Simulation summary

V2AlC (space group P63/mmc), O trapped at a vacancy of V by PBEsol on rescaled r2SCAN geometries (remark: not checked against measurements) -> log₁₀(N_vac/N_host) for a trapped O fraction of 0.5 at T = 100 °C -5.6, log₁₀(N_vac/N_host) for a trapped O fraction of 0.5 at T = 400 °C -3.4, log₁₀(N_vac/N_host) for a trapped O fraction of 0.5 at T = 800 °C -2.3
Re (space group #194), O trapped at a vacancy by RPBE on rescaled r2SCAN geometries (remark: not checked against measurements) -> log₁₀(N_vac/N_host) for a trapped O fraction of 0.5 at T = 100 °C -30.0, log₁₀(N_vac/N_host) for a trapped O fraction of 0.5 at T = 400 °C -16.8, log₁₀(N_vac/N_host) for a trapped O fraction of 0.5 at T = 800 °C -10.7